DFT results

WV$_3$ (Fm-3m); HSE06; DOS within ~0.2 eV of E$_F$ 1.077 states/eV per atom; mean Fermi velocity ⟨v$_F$⟩ 5.494 10⁵ m/s
SnAg$_4$Pd(110) (C2/m), 7.6 Å slab; TM; DOS within ~0.2 eV of E$_F$ 0.349 states/eV per atom